{"compound": "CaCoMoO6Sr", "space_group": "P42/m, no. 84", "method": "HSE06", "magnetic moment [Bohr magnetons per atom]": 0.30}
{"compound": "CoMgMnPt", "space_group": "P-42m, no. 111", "method": "HSE12", "magnetic moment [Bohr magnetons per atom]": 1.42}
{"compound": "ordered EuZnGe0.5Sn0.5", "space_group": "P-6m2, no. 187", "method": "HSE12s", "remark": "doubtful: it relaxed to a cell whose proportions differ from the given one's by over 8%", "magnetic moment [Bohr magnetons per atom]": 2.34}
{"compound": "Fe6MoTi5", "space_group": "Immm, no. 71", "system": "+3.6% uniaxial deformation along [100]", "method": "r²SCAN", "remark": "doubtful", "magnetic moment [Bohr magnetons per atom]": 0.19}
{"compound": "BFe3", "space_group": "I-42m, no. 121", "system": "under biaxial strain of -3% in the (001) plane", "method": "r²SCAN", "magnetic moment [Bohr magnetons per atom]": 1.62}
{"compound": "Cl6FeIn2Pb", "space_group": "R-3, no. 148", "method": "MS-B86bl", "magnetic moment [Bohr magnetons per atom]": 0.40}
{"compound": "Ba2CoCuN2", "space_group": "Pmmm", "method": "HSE06", "magnetic moment [Bohr magnetons per atom]": 0.00}
{"compound": "C2CoPu", "space_group": "Amm2, no. 38", "system": "(001) in-plane biaxial strain of +2.25%, no out-of-plane cell relaxation", "method": "LDA", "magnetic moment [Bohr magnetons per atom]": 1.18}
{"compound": "ilmenite-type GeMnO3", "system": "under biaxial strain of -0.5% in the (0001) plane", "method": "GGA-PBEsol", "magnetic moment [Bohr magnetons per atom]": 0.00}
{"compound": "MnRh2S4", "space_group": "Fd-3m, no. 227", "method": "HSE06", "magnetic moment [Bohr magnetons per atom]": 0.00}
{"compound": "C6Cs2LiN6Os", "space_group": "Fm-3m, no. 225", "method": "MS1", "magnetic moment [Bohr magnetons per atom]": 0.06}
{"compound": "V2Pt3S3Se7", "space_group": "P3m1", "method": "r2SCAN+D3(BJ)", "magnetic moment [Bohr magnetons per atom]": 0.17}
{"compound": "Gd2Rh3Al", "space_group": "R-3m", "method": "M06-SX", "magnetic moment [Bohr magnetons per atom]": 2.38}
{"compound": "BaF6InV", "space_group": "P312, no. 149", "method": "optPBE-vdW", "magnetic moment [Bohr magnetons per atom]": 0.22}
{"compound": "In2MnS2Se2", "space_group": "C2, no. 5", "system": "two-up, one-down spin sequence", "method": "HSE03", "magnetic moment [Bohr magnetons per atom]": 0.24}
{"compound": "CaNiO2", "space_group": "P4/mmm, no. 123", "method": "r²SCAN", "magnetic moment [Bohr magnetons per atom]": 0.15}
{"compound": "Al4CoMnO8", "space_group": "F-43m, no. 216", "method": "LDA", "remark": "not the ground state", "magnetic moment [Bohr magnetons per atom]": 0.57}
{"compound": "Co4InPd5", "space_group": "P4/mmm, no. 123", "method": "HSE06", "remark": "doubtful: the cell isn't fully relaxed", "magnetic moment [Bohr magnetons per atom]": 0.95}
{"compound": "L12 TiCo3", "space_group": "Pm-3m", "method": "r²SCAN", "remark": "doubtful", "magnetic moment [Bohr magnetons per atom]": 0.69}
{"compound": "CrNi3Pt4", "space_group": "I4/mmm, no. 139", "system": "-1.2% uniaxial deformation along [001]", "method": "r²SCAN", "magnetic moment [Bohr magnetons per atom]": 0.81}
{"compound": "VFe3", "space_group": "Pm-3n", "method": "r²SCAN", "remark": "doubtful", "magnetic moment [Bohr magnetons per atom]": 1.39}
{"compound": "FeInMn6O2", "space_group": "Fm-3m, no. 225", "system": "under biaxial strain of -3.6% in the (001) plane", "method": "r²SCAN", "magnetic moment [Bohr magnetons per atom]": 2.42}
{"compound": "Co3Ni5", "space_group": "I-4m2, no. 119", "system": "with the lattice vectors of Rh3Ni5", "method": "LDA", "magnetic moment [Bohr magnetons per atom]": 1.05}
{"compound": "FeS", "space_group": "P-6m2, no. 187", "system": "under 12 GPa", "method": "LDA", "remark": "not the ground state", "magnetic moment [Bohr magnetons per atom]": 0.25}
{"compound": "Lu2IrCo", "space_group": "P4/mmm", "system": "on the lattice of Sc2IrCo", "method": "WC", "magnetic moment [Bohr magnetons per atom]": 0.07}
{"compound": "ordered Hf0.5Ti0.5Cl3", "space_group": "Fm-3m, no. 225", "method": "WC", "magnetic moment [Bohr magnetons per atom]": 0.25}
{"compound": "TiMnCoGa", "space_group": "F-43m", "system": "-2.4% biaxial strain in the (001) plane, other dimensions held", "method": "mTASK", "magnetic moment [Bohr magnetons per atom]": 1.20}
{"compound": "ErZn5", "space_group": "P6/mmm", "method": "GGA-PBEsol", "magnetic moment [Bohr magnetons per atom]": 0.42}
{"compound": "Cr8InGa", "space_group": "P4/m", "system": "+4.5% shear strain between [110] and [001]", "method": "r²SCAN", "magnetic moment [Bohr magnetons per atom]": 0.00}
{"compound": "C26H12Br4FeO2S12", "space_group": "C2/c, no. 15", "method": "LDA", "magnetic moment [Bohr magnetons per atom]": 0.09}
{"compound": "Fe6Ge6Mn", "space_group": "P6/mmm, no. 191", "system": "+2% uniaxial deformation along [11-20]", "method": "GGA-PBEsol", "magnetic moment [Bohr magnetons per atom]": 0.92}
{"compound": "FeMo3", "space_group": "Pm-3n, no. 223", "system": "with the lattice vectors of V3Fe", "method": "HSE06", "magnetic moment [Bohr magnetons per atom]": 0.64}